{"compound": "Mo(HBr)(NH)Br on Mo/N-terminated β-Mo2N(001)", "method": "rev-vdW-DF2", "remark": "the program warned about an electronic state", "d(N–H) in the adsorbate [angstrom]": 1.02}